{"compound": "interstitial H near the interface between nitrided SiO2 and the (11-20) face of 4H-SiC", "system": "6.8 Å into the 4H-SiC from interface 2, bonded to 1 C at charge +1, bonded to 4 Si at charge -1", "method": "HISS", "remark": "one site in one model; a metastable level in HSE06; its depth differs with its charge; the same calculation in HSE06 missed its lab check", "ε(0/-1) − E_VBM, 4H-SiC [eV]": 1.52}